Calculated properties

| crystal | symmetry | case | theory | remark | largest atomic spin magnetic moment [μ_B] |
|---|---|---|---|---|---|
| TiNbO4 | Pc, #7 | - | r2SCAN | - | 0.383 |
| TiFe3Na3O8 | P2/m, #10 | - | PBE+U | - | 4.280 |
| CoKCs2O3 | P21/c, #14 | - | PBE+U | - | 2.920 |
| SnCrTe3 | - | free-standing 2D crystal | LDA | - | 3.436 |
| FeAgC2O6 | R-3, #148 | -3% strain applied along the [0001] axis | PBE0 | not the ground state | 4.121 |
| Mn2PF | R-3m | - | PBEsol | - | 3.683 |
| GdLaO2Se | P3m1, #156 | - | LDA | - | 6.875 |
| Na2FeO4 | Cmcm | -0.8% biaxial strain in the (001) plane | HSE06 | - | 1.491 |